DFT results

Rh(CH2CHCH2)(CO)2* ⟶ Rh(CO)2* + CH2CHCH2* on Al/Rh-terminated RhAl(110) with a CH3 areal density of 5.9 per nm² (in-plane cell area 1.01 nm²) was studied in rev-vdW-DF2 (remark: the barrier may be too high, as the path starts above the reactants' lowest state; the layer rearranges into a higher form than its reference, and a lower one may exist; the saddle is mainly another motion than the bond's breaking), where its Rh–C distance in the transition state, breaking bond equals 2.65 Å, its ν_imag of the transition state (magnitude, slab frozen) equals 133 cm⁻¹, its net QTAIM charge on the adsorbate in the transition state equals -1.44 e and its change in forward activation energy on including zero-point energy equals -0.06 eV.